| compound | symmetry | method | result |
|---|---|---|---|
| MgGaF₅ | Immm | HSE06 | calculated E_gap 8.07 eV |
| Ag₅Mn₃Cl₁₆ | Cm | r2SCAN+U+rVV10 | V/N 23.2 Å³/atom |
| Sn₆NbOF₁₅ | Cc | r2SCAN | me* (DOS) 21 m_e; Nc at 300 K 2.5e+21 cm^-3; energy of the next conduction band above the lowest one 0.00 eV; hole mass 4.1 m_e; DOS effective mass m*_DOS (holes) 6.0 m_e; effective valence band density of states (300 K) 3.7e+20 cm^-3 |
| K₃InF₆ | Pn3̄ | r2SCAN | F 2p electron count per atom (filled states) 5.7; occupied F 2p band center relative to the valence band maximum -0.71 eV |